Simulation summary

| compound | case | method | cell volume normalized per cation site [Å^3] | mean polar off-site displacement of the anion sublattice from fluorite [Å] |
|---|---|---|---|---|
| polar orthorhombic (Pca21) ZrO2 with C on 3.12% of the cation sites | stress-free, one quasi-random Zr31CO64 cell | r2SCAN+rVV10 | 33.94 | 0.274 |
| zirconium-doped Pca2_1 HfO2 (75% of cation sites) with the dopants filling neighbouring cation planes perpendicular to the polar c axis successively | stress-free, Zr24Hf8O64 cell | r2SCAN+rVV10 | 33.69 | 0.287 |